| Compound | Symmetry | Theory | Result |
|---|---|---|---|
| Ta2Mn2Mg2O9 | P-3c1 | r²SCAN+U | hole mass (in the ab plane) 6.6 m_e; hole mass (along c) 6.4 m_e |
| Ga3Cu2NiZr2Sc | Amm2 | r2SCAN | permittivity at 633 nm (ε1) 3.1; permittivity at 633 nm (ε2) 20 |
| ZnAgHf | P4/nmm | r2SCAN | shear modulus 45.1 GPa; Young's modulus 119 GPa; Poisson ratio 0.32; density 11 g/cm³; hydrostatic bulk modulus 112 GPa; universal anisotropy index 2.1 |
| CrIn2SrBr6 | P-1 | r²SCAN+U+rVV10 | hole mass (at 2° from the normal to the ab plane) 0.85 m_e; hole mass (at 3° from [110]) 9.0 m_e; hole mass (at 4° from [1−10]) 16 m_e |